## Th3Au3Pb4 [I-43d]
r2SCAN results
dNN(Au–Pb): 2.90 angstrom
dNN(Th–Au): 3.12 angstrom

## rhombohedral AgSn2(PO4)3(01-12) [R-3c, rhombohedral], outermost layer a half-occupied layer of AgO2, subsurface PO2, from the bulk band edges
r2SCAN results
ionization energy: 7.9 eV